DFT results

compound; space group; theory; result
Cr3S4-type tricobalt tetraselenide; -; DFT-r2SCAN; states at the Fermi level 0.10 per eV per atom
SrPdZn₂; Cmcm, orthorhombic; DFT-r2SCAN; "colour CIELAB (L*) 85; colour CIELAB (a*) -2; colour CIELAB (b*) 12; colour CIELAB (C*) 12"
CsBiCo₂Cl₈; R-3, rhombohedral; DFT-HSE06; sizes of the largest moments within atomic spheres (Co) 2.57 μB
Y₃Sc₃IrGe₂; Amm2, orthorhombic; DFT-r2SCAN; "states at the Fermi level per eV per atom of its element (Y 4d) 0.47; states at the Fermi level per eV per atom of its element (Sc 3d) 0.65; states at the Fermi level per eV per atom of its element (Ir 5d) 0.13; states at the Fermi level per eV per atom of its element (Ge 4s) 0.006; states at the Fermi level per eV per atom of its element (Ge 4p) 0.14"
Tl-2212 (Tl-2212); -; r²SCAN+U; "electrons per atom (filled shells, Tl 6s) 1.0; band centre from the valence band top (filled shells, Tl 6s) -6.88 eV; electrons per atom (filled shells, Tl 6p) 0.7; band centre from the valence band top (filled shells, Tl 6p) -4.44 eV; electrons per atom (filled shells, Ba 5p) 5.9; band centre from the valence band top (filled shells, Ba 5p) -11.62 eV"
FePd₃; Pmmn, orthorhombic; DFT-r2SCAN; "states at the Fermi level per eV per atom of its element (Fe 3d) 0.39; states at the Fermi level per eV per atom of its element (Pd 4d) 0.28"
CsKPdF₆; P3m1, trigonal; DFT-HSE06; computed band gap 4.57 eV
Ni2Fe3W(PO4)6; R3; r²SCAN+U shifted to the HSE06 gap; "refractive index at 589 nm (across c) 1.97; refractive index at 589 nm (along c) 2.10"
Na₃LiMo₂O₈·6H₂O; R3c, rhombohedral; r²SCAN + spin-orbit coupling; "valence spin splitting 4 meV; conduction spin splitting 10 meV"
Zr12AuAl3; P4/mmm; DFT-r2SCAN; computed band gap 0.00 eV
Ni₂PtSi; I4/mcm, tetragonal; DFT-r2SCAN; "width of hyperbolic range 0.00 eV; mean interband ε2 from 800 to 2500 nm 44"
BiAl₂SbO₈; Cmmm, orthorhombic; DFT-r2SCAN; "shear modulus 117 GPa; Young's modulus 297 GPa; Poisson ratio 0.27; density 6.66 g/cm³; hydrostatic bulk modulus 208 GPa; universal anisotropy index 1.3"
Ag6(PF6)F6; R-3; DFT-r2SCAN; "states at the Fermi level per eV per atom of its element (Ag 4d) 0.81; states at the Fermi level per eV per atom of its element (P 3p) 0.003; states at the Fermi level per eV per atom of its element (F 2p) 0.15"
CdB₁₂H₁₂; Cc, monoclinic; r²SCAN+rVV10 shifted to the HSE06 gap; "refractive index at long wavelengths 1.92; electronic permittivity 3.68; refractive index at 589 nm 1.96; birefringence at long wavelengths 0.072; birefringence at 589 nm 0.084; Abbe number 32"
MgCr₃VS₈; R3m, rhombohedral; DFT-r2SCAN; "energy above hull 42 meV/atom; cohesive energy 4.19 eV/atom; density 3.31 g/cm³"
Na3La3SnS8; R-3m; r²SCAN+rVV10 shifted to the HSE06 gap; "refractive index at 589 nm (across c) 2.52; refractive index at 589 nm (along c) 2.30"